First-principles data

Task: estimate the HSE06 + transition-state theory with a kT/h prefactor result for regular network O atom close to the interface of amorphous SiO2 on amorphous InGaZnO4 (5.6 Å into the amorphous SiO2 from interface 2, total charge +1, reaction: among the atoms of O-H, a step that breaks O-H and forms O-H) (remark: one path at one site in one model; a more direct path may be much lower; not checked against measurements).
Answer: log₁₀ of the forward reaction rate (s⁻¹) including zero-point energy at 125 °C 7.7 and log₁₀ of the forward reaction rate (s⁻¹) including zero-point energy at 400 °C 10.0

Q: What does RPBE + transition-state theory with a kT/h prefactor give for a normal Si–Si bond in the vicinity of the Si0.75Ge0.25(001)/SiO2 interface (Si0.75Ge0.25 at the in-plane lattice constant of Si) (1.6 Å into the Si0.75Ge0.25 from interface 1, total charge 0, reaction: Si-Si + HCl → Si-Cl + H-Si) (remark: one path at one site in one model; more than one step, with one saddle converged; not checked against measurements)?
A: The log₁₀ of the forward reaction rate (s⁻¹) including zero-point energy at 125 °C is -3.3, the log₁₀ of the forward reaction rate (s⁻¹) including zero-point energy at 400 °C is 3.6, the log10(k_reverse [s⁻¹]) at 125 °C, incl. ZPE is 4.2 and the log10(k_reverse [s⁻¹]) at 400 °C, incl. ZPE is 8.0.

Q: What does r²SCAN + transition-state theory with a kT/h prefactor give for a near-interface dangling-bond defect on a Si atom bonded to three O atoms, in SiO2 on the polar (0001)/(000-1) surfaces of 4H-SiC (4.6 Å into the amorphous SiO2 from interface 1, the Si face, (0001), of 4H-SiC against SiO2, total charge 0, reaction: Si-H + HCl → Si-Cl + H2) (remark: one path at one site in one model; not checked against measurements)?
A: The log₁₀ of the forward reaction rate (s⁻¹) including zero-point energy at 125 °C is -5.5 and the log₁₀ of the forward reaction rate (s⁻¹) including zero-point energy at 400 °C is 2.3.

Task: estimate the HISS + transition-state theory with a kT/h prefactor result for a Si dangling bond (backed by three Si, a centre of the Pb family) near the interface of SiO2/Si(110) interface (0.9 Å into the Si from interface 1, total charge 0, reaction: Si• + HF → Si-F + H) (remark: one path at one site in one model; the released atom ends up bonded, not free; not checked against measurements).
Answer: log₁₀ of the forward reaction rate (s⁻¹) including zero-point energy at 125 °C 0.7, log₁₀ of the forward reaction rate (s⁻¹) including zero-point energy at 400 °C 5.9, log10(k_reverse [s⁻¹]) at 125 °C, incl. ZPE -2.3 and log10(k_reverse [s⁻¹]) at 400 °C, incl. ZPE 4.2

Q: What does LC-ωPBE + transition-state theory with a kT/h prefactor give for an undercoordinated Ge site (one dangling bond, three bonds to Ge) near the interface of a nitrided GeO2 film with its Ge(001) substrate (0.9 Å into the Ge from interface 1, total charge 0, reaction: Ge• + H2 → Ge-H + H) (remark: one path at one site in one model; the released atom ends up bonded, not free; not checked against measurements)?
A: The log₁₀ of the forward reaction rate (s⁻¹) including zero-point energy at 125 °C is -3.0 and the log₁₀ of the forward reaction rate (s⁻¹) including zero-point energy at 400 °C is 3.7.

Q: What does r²SCAN + transition-state theory with a kT/h prefactor give for an O vacancy near the monoclinic-HfO2(001)/amorphous-SiO2 interface (6.0 Å into the amorphous SiO2 from interface 1, total charge +1, reaction: Si-H-Si → Si-Si + H on a nearby anion) (remark: one path at one site in one model; not checked against measurements)?
A: The log₁₀ of the forward reaction rate (s⁻¹) including zero-point energy at 125 °C is -11.7, the log₁₀ of the forward reaction rate (s⁻¹) including zero-point energy at 400 °C is -1.4, the log10(k_reverse [s⁻¹]) at 125 °C, incl. ZPE is -1.9 and the log10(k_reverse [s⁻¹]) at 400 °C, incl. ZPE is 4.4.

Task: estimate the HSE06 + transition-state theory with a kT/h prefactor result for Si dangling bond back-bonded to two Si and one O near the HfSiO4/Si(001) interface (0.6 Å into the Si from interface 2, the lower (001) face of Si against HfSiO4, total charge +1, reaction: Si-H + H in a bond of the channel → bare Si + H2) (remark: one path at one site in one model; this method missed its lab check).
Answer: log₁₀ of the forward reaction rate (s⁻¹) including zero-point energy at 125 °C -6.2, log₁₀ of the forward reaction rate (s⁻¹) including zero-point energy at 400 °C 1.8, log10(k_reverse [s⁻¹]) at 125 °C, incl. ZPE 3.0 and log10(k_reverse [s⁻¹]) at 400 °C, incl. ZPE 7.3

Q: What does HSE06 + transition-state theory with a kT/h prefactor give for oxygen vacancy (V_O) close to the interface between amorphous HfO2 and amorphous InGa3Zn2O8 (6.3 Å into the amorphous InGa3Zn2O8 from interface 1, total charge +1, reaction: H in the O vacancy → the vacancy + H on a nearby anion) (remark: one path at one site in one model; not checked against measurements)?
A: The log₁₀ of the forward reaction rate (s⁻¹) including zero-point energy at 125 °C is -0.5 and the log₁₀ of the forward reaction rate (s⁻¹) including zero-point energy at 400 °C is 5.2.

Q: What does HISS + transition-state theory with a kT/h prefactor give for an In dangling bond (back-bonded to two As and one O) near the HfO2/In-terminated InAs(001) interface (0.3 Å into the InAs from interface 1, the upper cation-terminated (001) face of InAs against HfO2, total charge +1, reaction: In-H + H in a bond of the channel → bare In + H2) (remark: one path at one site in one model; the bonds that change differ from those named; not checked against measurements)?
A: The log₁₀ of the forward reaction rate (s⁻¹) including zero-point energy at 125 °C is 1.5, the log₁₀ of the forward reaction rate (s⁻¹) including zero-point energy at 400 °C is 6.4, the log10(k_reverse [s⁻¹]) at 125 °C, incl. ZPE is 2.1 and the log10(k_reverse [s⁻¹]) at 400 °C, incl. ZPE is 6.7.

Task: estimate the HISS + transition-state theory with a kT/h prefactor result for an O vacancy near the interface between amorphous HfO2 and monolayer WSe2, HfO2 on top (2.5 Å into the amorphous HfO2 from interface 1, total charge +1, reaction: H in the O vacancy → the vacancy + H on a nearby anion) (remark: one path at one site in one model; not checked against measurements).
Answer: log₁₀ of the forward reaction rate (s⁻¹) including zero-point energy at 125 °C -16.9, log₁₀ of the forward reaction rate (s⁻¹) including zero-point energy at 400 °C -4.5, log10(k_reverse [s⁻¹]) at 125 °C, incl. ZPE 10.5 and log10(k_reverse [s⁻¹]) at 400 °C, incl. ZPE 11.7

Q: What does RPBE + transition-state theory with a kT/h prefactor give for a regular Si-N bond near the interface of Si3N4 on the polar faces of GaN (1.1 Å into the amorphous Si3N4 from interface 2, the N face, (000-1), of GaN against Si3N4, total charge 0, reaction: Si-N + HF → Si-F + H-N) (remark: one path at one site in one model; the bonds that change differ from those named; may include a change elsewhere in the stack; not checked against measurements)?
A: The log₁₀ of the forward reaction rate (s⁻¹) including zero-point energy at 125 °C is -27.1, the log₁₀ of the forward reaction rate (s⁻¹) including zero-point energy at 400 °C is -10.5, the log10(k_reverse [s⁻¹]) at 125 °C, incl. ZPE is -23.1 and the log10(k_reverse [s⁻¹]) at 400 °C, incl. ZPE is -8.1.

Task: estimate the HISS + transition-state theory with a kT/h prefactor result for oxygen vacancy (V_O) close to the interface between amorphous HfO2 and amorphous InGaZnO4 (0.8 Å into the amorphous InGaZnO4 from interface 1, total charge +2, reaction: H in the O vacancy + H on a nearby anion → the vacancy + H2) (remark: one path at one site in one model; not checked against measurements).
Answer: log₁₀ of the forward reaction rate (s⁻¹) including zero-point energy at 125 °C -3.7, log₁₀ of the forward reaction rate (s⁻¹) including zero-point energy at 400 °C 3.3, log10(k_reverse [s⁻¹]) at 125 °C, incl. ZPE 6.9 and log10(k_reverse [s⁻¹]) at 400 °C, incl. ZPE 9.6

Q: What does r²SCAN + transition-state theory with a kT/h prefactor give for Si dangling bond back-bonded to two N and one O near the Si4O5N2/Si(001) interface (1.9 Å into the amorphous Si4O5N2 from interface 1, total charge 0, reaction: Si• + HCl → Si-Cl + H) (remark: one path at one site in one model; an end point may not be fully relaxed; not checked against measurements)?
A: The log₁₀ of the forward reaction rate (s⁻¹) including zero-point energy at 125 °C is 4.1, the log₁₀ of the forward reaction rate (s⁻¹) including zero-point energy at 400 °C is 7.9, the log10(k_reverse [s⁻¹]) at 125 °C, incl. ZPE is 6.4 and the log10(k_reverse [s⁻¹]) at 400 °C, incl. ZPE is 9.3.

Q: What does RPBE + transition-state theory with a kT/h prefactor give for an As dangling bond with one As, one Ga and one In back-bond near the Al2O3/As-terminated In0.5Ga0.5As(001) interface (1.3 Å into the In0.5Ga0.5As from interface 1, the upper As-terminated (001) face of In0.5Ga0.5As against Al2O3, total charge 0, reaction: As-H + H′2 → As-H′ + HH′) (remark: one path at one site in one model; not checked against measurements)?
A: The log₁₀ of the forward reaction rate (s⁻¹) including zero-point energy at 125 °C is -11.7, the log₁₀ of the forward reaction rate (s⁻¹) including zero-point energy at 400 °C is -1.4, the log10(k_reverse [s⁻¹]) at 125 °C, incl. ZPE is -6.2 and the log10(k_reverse [s⁻¹]) at 400 °C, incl. ZPE is 1.9.

Q: What does HSE06 + transition-state theory with a kT/h prefactor give for a regular Si-O bond near the interface of SiO2 on the polar faces of Al0.25Ga0.75N (1.6 Å into the amorphous SiO2 from interface 1, the metal face, (0001), of Al0.25Ga0.75N against SiO2, total charge 0, reaction: Si-O + H2 → Si-H + H-O) (remark: one path at one site in one model; may include a change elsewhere in the stack; not checked against measurements)?
A: The log₁₀ of the forward reaction rate (s⁻¹) including zero-point energy at 125 °C is -3.1, the log₁₀ of the forward reaction rate (s⁻¹) including zero-point energy at 400 °C is 3.6, the log10(k_reverse [s⁻¹]) at 125 °C, incl. ZPE is -6.3 and the log10(k_reverse [s⁻¹]) at 400 °C, incl. ZPE is 1.8.

Task: estimate the r²SCAN + transition-state theory with a kT/h prefactor result for oxygen vacancy (V_O) close to the interface between amorphous HfO2 and amorphous Al2O3 (0.9 Å into the amorphous HfO2 from interface 1, total charge +1, reaction: H in the O vacancy → the vacancy + H on a nearby anion) (remark: one path at one site in one model; an end point may not be fully relaxed; not checked against measurements).
Answer: log₁₀ of the forward reaction rate (s⁻¹) including zero-point energy at 125 °C -20.8, log₁₀ of the forward reaction rate (s⁻¹) including zero-point energy at 400 °C -6.8, log10(k_reverse [s⁻¹]) at 125 °C, incl. ZPE 8.3 and log10(k_reverse [s⁻¹]) at 400 °C, incl. ZPE 10.4

Q: What does RPBE + transition-state theory with a kT/h prefactor give for a Si dangling bond (back-bonded to two Ge and one Si) near the HfO2/SiO2/Si0.75Ge0.25(001) interface with Si0.75Ge0.25 strained to Si (0.6 Å into the Si0.75Ge0.25 from interface 4, the lower (001) face of Si0.75Ge0.25 against SiO2, total charge 0, reaction: Si• + H2 → Si-H + H) (remark: one path at one site in one model; the released atom ends up bonded, not free; an end point may not be fully relaxed; the same calculation in HSE06 missed its lab check)?
A: The log₁₀ of the forward reaction rate (s⁻¹) including zero-point energy at 125 °C is 1.2 and the log₁₀ of the forward reaction rate (s⁻¹) including zero-point energy at 400 °C is 6.2.

Task: estimate the HSE06 + transition-state theory with a kT/h prefactor result for Si dangling bond back-bonded to two Si and one O near the HfO2/Si(001) interface (0.4 Å into the Si from interface 1, the upper (001) face of Si against HfO2, total charge 0, reaction: Si• + H2 → Si-H + H) (remark: one path at one site in one model; the released atom ends up bonded, not free; an end point may not be fully relaxed; more than one step, with one saddle converged; this method missed its lab check).
Answer: log₁₀ of the forward reaction rate (s⁻¹) including zero-point energy at 125 °C 4.9 and log₁₀ of the forward reaction rate (s⁻¹) including zero-point energy at 400 °C 8.4

Task: estimate the r²SCAN+rVV10 + transition-state theory with a kT/h prefactor result for a near-interface N-Ga3 dangling bond for SiO2 on GaN(1-100) (0.7 Å into the GaN from interface 2, total charge 0, reaction: N• + H2 → N-H + H) (remark: one path at one site in one model; not checked against measurements).
Answer: log₁₀ of the forward reaction rate (s⁻¹) including zero-point energy at 125 °C 10.9, log₁₀ of the forward reaction rate (s⁻¹) including zero-point energy at 400 °C 11.9, log10(k_reverse [s⁻¹]) at 125 °C, incl. ZPE 6.8 and log10(k_reverse [s⁻¹]) at 400 °C, incl. ZPE 9.5

Q: What does RPBE + transition-state theory with a kT/h prefactor give for non-defect Zn-O bond near the interface of a-InGaZn4O7 covered by a-Al2O3 (0.1 Å into the amorphous InGaZn4O7 from interface 2, total charge 0, reaction: Zn-O + H2O → Zn-OH + H-O) (remark: one path at one site in one model; the bonds that change differ from those named; an end point may not be fully relaxed; more than one step, with one saddle converged; not checked against measurements)?
A: The log₁₀ of the forward reaction rate (s⁻¹) including zero-point energy at 125 °C is -6.9 and the log₁₀ of the forward reaction rate (s⁻¹) including zero-point energy at 400 °C is 1.4.

Task: estimate the RPBE + transition-state theory with a kT/h prefactor result for a regular Al-O bond near the interface of amorphous Al2O3 on bixbyite In2O3(001) (2.8 Å into the amorphous Al2O3 from interface 1, total charge 0, reaction: Al-O + H2 → Al-H + H-O) (remark: one path at one site in one model; the bonds that change differ from those named; not checked against measurements).
Answer: log₁₀ of the forward reaction rate (s⁻¹) including zero-point energy at 125 °C 3.7, log₁₀ of the forward reaction rate (s⁻¹) including zero-point energy at 400 °C 7.7, log10(k_reverse [s⁻¹]) at 125 °C, incl. ZPE 8.5 and log10(k_reverse [s⁻¹]) at 400 °C, incl. ZPE 10.5

Q: What does HISS + transition-state theory with a kT/h prefactor give for a single O vacancy near where noncrystalline Al2O3 meets the (11-20) face of ZnO (0.5 Å into the ZnO from interface 1, total charge +1, reaction: H in the O vacancy → the vacancy + H on a nearby anion) (remark: one path at one site in one model; not checked against measurements)?
A: The log₁₀ of the forward reaction rate (s⁻¹) including zero-point energy at 125 °C is -12.2, the log₁₀ of the forward reaction rate (s⁻¹) including zero-point energy at 400 °C is -1.7, the log10(k_reverse [s⁻¹]) at 125 °C, incl. ZPE is 4.9 and the log10(k_reverse [s⁻¹]) at 400 °C, incl. ZPE is 8.4.

Q: What does HSE06 + transition-state theory with a kT/h prefactor give for oxygen vacancy (V_O) close to the interface between amorphous HfO2 and amorphous InGaZn4O7 (0.1 Å into the amorphous InGaZn4O7 from interface 2, total charge +2, reaction: H in the O vacancy + H on a nearby anion → the vacancy + H2) (remark: one path at one site in one model; not checked against measurements)?
A: The log₁₀ of the forward reaction rate (s⁻¹) including zero-point energy at 125 °C is 0.7 and the log₁₀ of the forward reaction rate (s⁻¹) including zero-point energy at 400 °C is 5.9.

Q: What does HISS + transition-state theory with a kT/h prefactor give for regular network O atom close to the interface of amorphous Al2O3 on amorphous In3GaZn2O8 (1.4 Å into the amorphous Al2O3 from interface 2, total charge +1, reaction: O-H → H on another O, sought towards the channel's middle) (remark: one path at one site in one model; not checked against measurements)?
A: The log₁₀ of the forward reaction rate (s⁻¹) including zero-point energy at 125 °C is 4.6, the log₁₀ of the forward reaction rate (s⁻¹) including zero-point energy at 400 °C is 8.2, the log10(k_reverse [s⁻¹]) at 125 °C, incl. ZPE is -14.3 and the log10(k_reverse [s⁻¹]) at 400 °C, incl. ZPE is -2.9.

Task: estimate the r²SCAN + transition-state theory with a kT/h prefactor result for an O vacancy near the interface of amorphous HfO2 on amorphous In3GaZn2O8 (2.8 Å into the amorphous In3GaZn2O8 from interface 2, total charge 0, reaction: the O vacancy + H2 → 2 H on its cations) (remark: one path at one site in one model; not checked against measurements).
Answer: log₁₀ of the forward reaction rate (s⁻¹) including zero-point energy at 125 °C 6.4, log₁₀ of the forward reaction rate (s⁻¹) including zero-point energy at 400 °C 9.3, log10(k_reverse [s⁻¹]) at 125 °C, incl. ZPE -1.1 and log10(k_reverse [s⁻¹]) at 400 °C, incl. ZPE 4.9

Q: What does LC-ωPBE + transition-state theory with a kT/h prefactor give for a Si₂Ge≡Si• centre near the HfO2/SiO2/Si0.5Ge0.5(001) interface, Si0.5Ge0.5 pseudomorphically strained to Si (0.6 Å into the Si0.5Ge0.5 from interface 4, the lower (001) face of Si0.5Ge0.5 against SiO2, total charge 0, reaction: Si• + H2 → Si-H + H) (remark: one path at one site in one model; the released atom ends up bonded, not free; more than one step, with one saddle converged; the same calculation in HSE06 missed its lab check)?
A: The log₁₀ of the forward reaction rate (s⁻¹) including zero-point energy at 125 °C is 1.7 and the log₁₀ of the forward reaction rate (s⁻¹) including zero-point energy at 400 °C is 6.5.

Q: What does HISS + transition-state theory with a kT/h prefactor give for an S vacancy near the interface of amorphous SiO2 on monolayer MoS2 (1.5 Å into the monolayer MoS2 from interface 1, total charge +1, reaction: H in the S vacancy → the vacancy + H on a nearby anion) (remark: one path at one site in one model; may include a change elsewhere in the stack; not checked against measurements)?
A: The log₁₀ of the forward reaction rate (s⁻¹) including zero-point energy at 125 °C is -9.4, the log₁₀ of the forward reaction rate (s⁻¹) including zero-point energy at 400 °C is -0.1, the log10(k_reverse [s⁻¹]) at 125 °C, incl. ZPE is -3.3 and the log10(k_reverse [s⁻¹]) at 400 °C, incl. ZPE is 3.6.

Task: estimate the HISS + transition-state theory with a kT/h prefactor result for an N dangling bond (backed by two Si) near the interface of Si3N4 on Si(001) (0.1 Å into the amorphous Si3N4 from interface 1, total charge 0, reaction: N• + H2 → N-H + H) (remark: one path at one site in one model; the released atom ends up bonded, not free; a carrier stays in the bands, so the reacting atoms have another charge; not checked against measurements).
Answer: log₁₀ of the forward reaction rate (s⁻¹) including zero-point energy at 125 °C 4.4, log₁₀ of the forward reaction rate (s⁻¹) including zero-point energy at 400 °C 8.1, log10(k_reverse [s⁻¹]) at 125 °C, incl. ZPE -4.4 and log10(k_reverse [s⁻¹]) at 400 °C, incl. ZPE 2.9

Task: estimate the r²SCAN+rVV10 + transition-state theory with a kT/h prefactor result for a two-Si-backed N dangling-bond trap near Si3N4 on polar-face Al0.25Ga0.75N (5.2 Å into the amorphous Si3N4 from interface 1, the metal face, (0001), of Al0.25Ga0.75N against Si3N4, total charge 0, reaction: N• + H2 → N-H + H) (remark: one path at one site in one model; not checked against measurements).
Answer: log₁₀ of the forward reaction rate (s⁻¹) including zero-point energy at 125 °C 6.2, log₁₀ of the forward reaction rate (s⁻¹) including zero-point energy at 400 °C 9.2, log10(k_reverse [s⁻¹]) at 125 °C, incl. ZPE 4.7 and log10(k_reverse [s⁻¹]) at 400 °C, incl. ZPE 8.3

Q: What does RPBE + transition-state theory with a kT/h prefactor give for an As dangling bond (backed by two Ga and one As) near the interface of Al2O3 on As-terminated GaAs(001) (1.6 Å into the GaAs from interface 2, the lower As-terminated (001) face of GaAs against Al2O3, total charge 0, reaction: As-H → bare As + H in a nearby bond) (remark: one path at one site in one model; a route with other bond changes is lower; the bonds that change differ from those named; not checked against measurements)?
A: The log₁₀ of the forward reaction rate (s⁻¹) including zero-point energy at 125 °C is 1.3, the log₁₀ of the forward reaction rate (s⁻¹) including zero-point energy at 400 °C is 6.3, the log10(k_reverse [s⁻¹]) at 125 °C, incl. ZPE is -3.8 and the log10(k_reverse [s⁻¹]) at 400 °C, incl. ZPE is 3.3.

Q: What does HSE06 + transition-state theory with a kT/h prefactor give for oxygen vacancy (V_O) close to the interface between amorphous Al2O3 and amorphous InGa3Zn2O8 (1.2 Å into the amorphous Al2O3 from interface 1, total charge 0, reaction: the O vacancy + H2 → 2 H on its cations) (remark: one path at one site in one model; not checked against measurements)?
A: The log₁₀ of the forward reaction rate (s⁻¹) including zero-point energy at 125 °C is 6.6 and the log₁₀ of the forward reaction rate (s⁻¹) including zero-point energy at 400 °C is 9.4.